formula  system  functional  remark  result
[Ni(C2H3O2)(OH)(H2O)4](aq)  octahedral, triplet, ligand bound by 1 carboxyl O; ligand, in any protonation state: acetate  B3LYP-D4/C-PCM with no outer waters  -  maximum harmonic frequency ω_max 3832 cm-1
clean Co(0001) surface  reaction SiMe2(NMe2)2 → C6H17N2Si* + H* (by C-H scission; SiMe2(NMe2)2 = bis(dimethylamino)dimethylsilane), 0.84 nm² surface unit cell  r2SCAN+rVV10  crowded by its periodic images  Bader charge of the reacting Co atom at the transition state 0.09 e; Bader charge of the reacting C atom at the transition state -0.99 e; Bader charge of the reacting H atom at the transition state -0.11 e
gas-phase DI channel e⁻ + TaCl5(OH2) → 2e⁻ + TaCl4(OH2)⁺ + Cl  -  PBE0-D3(BJ)//ωB97X-D3(BJ)  not checked against measurements  thermodynamic energy threshold E_thr at 0 K 10.44 eV
In-Ga-O in the amorphous phase (In:Ga at. ratio 1:1)  In atom (bonded to 5 O; to 6 O without the defect; 2.21 Å from the defect) at an O vacancy (charge 0; the missing O was bonded to 3 In and 1 Ga; nearest metals Ga at 1.8 Å, In at 1.8 Å, In at 2.2 Å, In at 2.5 Å and Ga at 3.3 Å)  HSE06 on r2SCAN geometries  such values missed their lab check, which had only other elements; a learned potential made the glass  ¹¹⁵In NQCC (C_Q) -232 MHz
aqueous cleavage of the B-N bond of B(NH2)(OH)-NHB(NH2)2 (a cluster model of boron nitride) by acid hydrolysis with H3O⁺  explicit solvation by 3 further H2O, 1 mol dm⁻³ etchant, by an associative mechanism  ωB97M-V/SMD//B3LYP-D4  this method missed its lab check  Gibbs energy of the third reaction intermediate (adduct) minus the summed Gibbs energies of the individual reactants at 25 °C -48.5 kJ/mol; G(TS4) − G(separated reactants) for B-N cleavage at 25 °C -8.5 kJ/mol; relative free energy of the product complex (PC) at 25 °C, with the sum of the isolated reactants set to zero -33.4 kJ/mol
clean Ir(111) surface  N atom (bonded to H, C and N) of intact adsorbed benzotriazole, adsorbate coverage of 0.98 per nm²  PBEsol ΔSCF on r2SCAN+rVV10 geometries  its lab check passed, but had no case like this  N 1s binding energy (referenced to the Fermi level, calibrated to one measured line) 399.65 eV
diffusion of the Co self-interstitial along the Σ9 (221)[1-10] symmetric tilt grain boundary in fluorite CoSi2  -  RPBE  not checked against measurements  E_m along [1-10] 1.39 eV; E_m along [11-4] 1.63 eV; lowest-direction migration energy relative to bulk -0.94 eV; migration barrier in the easiest direction minus the bulk's, plus the segregation energy -0.99 eV
bare Mo(110)  reaction Ru(EtCp)2 → C14H17Ru* + H* (by C-H scission; Ru(EtCp)2 = bis(ethylcyclopentadienyl)ruthenium) at a full inhibitor layer of (dimethylamino)trimethylsilane (bound by SiMe3(NMe2) → SiC5H14N* + ½ H2; 2.0 per nm²), less one molecule per cell,, 1.54 nm² cell  r2SCAN+rVV10  not checked against measurements  ΔE_rxn (separated reactants → adsorbed products) -2.68 eV
SiCl4 on an AlN(0001) slab with NH2 on three out of four top Al atoms and NH3 on the others  not dissociated, surface concentration 1.00E14 cm-2  r2SCAN+rVV10  the slab has an unscreened polarization field; at best metastable, as a reacted form is lower in r2SCAN+rVV10  minimum nonbonded Cl(ads)···H(surf) distance 2.86 Å; largest Δr(Si–Cl) upon adsorption 0.005 Å
clean W(110) surface  bis(ethylbenzene)molybdenum adsorbed on a full inhibitor layer of butylphosphonic acid (bound by BuPO3H2 → PC4H10O3* + ½ H2; 5.4 per nm²), less one molecule per cell,, 1.48 nm² surface unit cell  transition-state theory on r2SCAN+rVV10  not checked against measurements; the reference layer relaxed to a lower form; with estimated vibrations  log10(k_des/s⁻¹) for molecular desorption at 150 °C 12.4
an isolated pair of neutral P and Ga atoms  lowest electronic state found, relative to the separate atoms  scalar-relativistic ωB97M-V  not checked against measurements  interaction energy ΔE_int at 0.2 Å 8829.0 eV; interaction energy ΔE_int at 0.25 Å 5520.5 eV; interaction energy ΔE_int at 0.3 Å 3590.4 eV; interaction energy ΔE_int at 0.35 Å 2414.1 eV; interaction energy ΔE_int at 0.4 Å 1687.3 eV; interaction energy ΔE_int at 0.45 Å 1223.2 eV
thulium-doped tetragonal Hf0.5Zr0.5O2 (space group P42/nmc) with Tm on 18.8% of its cation sites and compensating vacancies on 4.69% of its O sites  fully relaxed, single Hf13Zr13Tm6O61 SQS  LDA  not checked against measurements; nearer to cubic than to tetragonal  min(a_pc, b_pc, c_pc) 5.060 Å; intermediate pseudocubic lattice parameter 5.064 Å; maximum pseudocubic lattice parameter 5.067 Å